Calculated properties

At the r²SCAN+rVV10 level, glassy 57HfO₂·43TiO₂ (remark: a learned potential made the glass) shows a mass per unit volume of 7.205 g cm⁻³, an elastic modulus of 130 GPa, a mean cationic coordination number ⟨CN⟩ of 6.08, an average bond length of 2.042 angstrom and an E_form of -3.54 eV atom⁻¹.